DFT results

When the (10-11) surface plane of gamma-lead(II) orthovanadate is calculated with DFT (r2SCAN), the valence band maximum below the vacuum level is 5.7 eV.
We ran r²SCAN+rVV10 on the (100) surface plane of Ca2Sb2S5 (P2_1/c) and found that its valence band maximum below the vacuum level is 4.7 eV.